r²SCAN+rVV10 predicts that a self-trapped electron polaron in KNaTe (potassium sodium telluride) [Pnma] (remark: no self-trapped carrier was found) has a self-trapping energy of 0.00 eV. r²SCAN+rVV10 predicts that ordered AgIn0.5Ga0.5Se2(101) surface [I-4] (Se-terminated, with In beneath, from the bulk band edges) has an ionization energy of 5.7 eV. r²SCAN with HSE06 band edges gives Li on Sr's site in SrAl2GeO6 [C2/c] (remark: further charges may be stable) a no. of unpaired e⁻ (charge 0) of 1 and a no. of unpaired e⁻ (charge -1) of 0.00. r²SCAN with HSE06 band edges gives F on O's site in Sc2(SeO3)2(SeO4) [P21/c] (site 4e at 0.23 0.53 0.48) a no. of unpaired e⁻ (charge +1) of 0.00, a no. of unpaired e⁻ (charge 0) of 1 and a no. of unpaired e⁻ (charge -1) of 0.00. r²SCAN predicts that the (010) surface plane of Sr2PbO4 (strontium lead oxide) [Pbam] (O-terminated, with Sr beneath) has an isotropic surface stress f (tensile positive) of -0.1 N/m. r²SCAN gives a neutral vacancy on the Y sublattice in YFe4Ge2 (yttrium iron germanide) [P4_2/mnm] (Y-rich) an E_f of 4.0 eV. r²SCAN with HSE06 band edges gives a vacancy on the Sr sublattice in double perovskite TaInSr2O6 (in the growth that favours it most) a formation energy at the VBM for charge state +2 of 2.36 eV, a formation energy at the VBM for charge state +1 of 3.09 eV, a formation energy at the VBM for charge state -1 of 4.88 eV and a formation energy at the VBM for charge state -2 of 6.21 eV. r²SCAN gives a complex of Y replacing Zr and Al replacing Zr in ordered Hf0.5Zr0.5O2 [Pc] (an ordered alloy) (remark: the host may rearrange around Al_Zr–Y_Zr(+1); the host may rearrange around Al_Zr(+1)) a complex binding energy (> 0 is attractive) for Al_Zr¹⁺ + Y_Zr⁰ → (Al_Zr-Y_Zr)¹⁺ of 0.80 eV. r²SCAN with HSE06 band edges gives W replacing Nb in GeNb2O6 [Cc] (site 4a at 0.33 0.26 0.02) (remark: further charges may be stable) a no. of unpaired e⁻ (charge +1) of 0.00 and a no. of unpaired e⁻ (charge 0) of 1. r²SCAN with HSE06 band edges gives Mg vacancy in MgIn2S4 [Fd-3m] (in the growth that favours it most) (remark: further charges may be stable) a formation energy (E_F = E_g/2) of 1.12 eV. r²SCAN with HSE06 band edges gives the P interstitial in rutile (TiO2) (remark: further charges may be stable) a no-phonon line energy for hole trapping by the defect in charge state +4 of 3.16 eV, a structural relaxation energy after a defect of charge +4 captures a hole of 0.73 eV, a mean phonon energy E_ph for capture of a hole by the +4 charge state of 86 meV, a S (Huang–Rhys, lower bound) for h⁺ capture at q = +4 of 8.4, a crossing-point barrier for nonradiative multiphonon hole capture by the center in charge state +4 of 2.05 eV and an emission maximum assuming radiative hole capture by a center of charge +4 of 2.44 eV. r²SCAN predicts that a C vacancy in C [Fd-3m] has a (2+/1+) defect level above the top of the valence band of -0.13 eV, a (1+/0) defect level above the top of the valence band of 0.38 eV, a (0/1-) defect level above the top of the valence band of 1.79 eV and a (1-/2-) defect level above the top of the valence band of 4.21 eV. r²SCAN+rVV10 predicts that a random alloy of In0.875Co0.125Sb [F-43m] has a mean atomic volume of 33 Å³/atom. r²SCAN+rVV10 gives the (100) surface plane of CsGaCl4 (cesium gallium chloride) [Pnma] (Cl-terminated, with Cs beneath, from the bulk band edges) an EA of 2.2 eV. r²SCAN gives the (100) surface of RuSn2 [I4/mcm] (ending in Sn over Ru) a specific surface energy of 1.2 J/m^2. r²SCAN+rVV10 gives C8H12Li2N2O13(100) surface [P2_1/m] (terminated by 2 H, with H2O4 beneath) an outward shift δz of outer H atoms with respect to mid-slab of -0.97 Å. r²SCAN with HSE06 band edges gives Si replacing Ga in LiGaW2O8 (lithium gallium tungsten oxide) [P2/c] (in the growth that favours it most) (remark: further charges may be stable) a formation energy (E_F = E_g/2) of 0.39 eV. r²SCAN+rVV10 gives InCdPSe(01-18) surface [R3m] (InCdPSe-terminated, with InCdPSe beneath) an average surface energy of 0.65 J/m^2 and a directionally averaged mean tensile surface stress f of 0.3 N/m. PBE0 gives a complex of Sn replacing Hf and F replacing O in monoclinic HfO2 a (1+/1-) defect level above the top of the valence band of 4.54 eV. r²SCAN predicts that the (Ga_Zr + Zr_Ga) defect complex in Zr5Ga2C3 (zirconium gallium carbide) [R-3m] (charge: 0) has a site-exchange energy for two neighboring atoms of 4.66 eV. r²SCAN+rVV10 gives the (010) surface of perovskite BaZrS3 [Pnma] (ending in BaS over S, from the bulk band edges) an EA of 3.0 eV. r²SCAN with HSE06 band edges gives Cl replacing S in SrAl2S4 (strontium aluminum sulfide) [Fddd] (site 32h at 0.0 0.25 0.67) a no-phonon line energy for hole trapping by the defect in charge state -1 of 3.60 eV, a structural relaxation energy after a defect of charge -1 captures a hole of 2.11 eV, an emission maximum assuming radiative hole capture by a center of charge -1 of 1.49 eV and a FWHM at 300 K of the luminescence from hole capture by a centre of charge -1 of 0.81 eV. r²SCAN gives the (001) surface plane of LuRu3O9 (lutetium ruthenium oxide) [P2_1/m] (terminated by a half layer of Ru, with O beneath) a magnetic moment within the atomic spheres of the uppermost Ru atoms of 0.19 μB. HSE06 predicts that a complex of the Li interstitial and a vacancy on the Si sublattice in quartz (SiO2) [P3_221] (remark: the host may rearrange around v_Si–Li_i(-1); the host may rearrange around v_Si(-2)) has a complex binding energy (> 0 is attractive) for V_Si²⁻ + Li_i¹⁺ → (V_Si-Li_i)¹⁻ of 3.95 eV.